Calculated properties

Calculations on orthorhombic Fr₂CuMnS₄ (Fddd, orthorhombic) with r2SCAN+rVV10 yield a magnitude of the S quadrupole coupling constant of 11.4 MHz and a highest nuclear quadrupole resonance frequency of sulfur of 6.45 MHz.

With r²SCAN, we obtain for tetragonal ZnGa₅Al₄ (I4, tetragonal) a free-carrier plasma energy without interband screening of 7.24 eV, a smallest principal Drude plasma energy ħω_p of 7.08 eV, an energy of the lowest plasmon mode of 14.13 eV, a −ε1/ε2 at 633 nm of 1.7, a solar energy absorption of an opaque layer of 14 % and a T_vis of a 10 nm film of 9 %.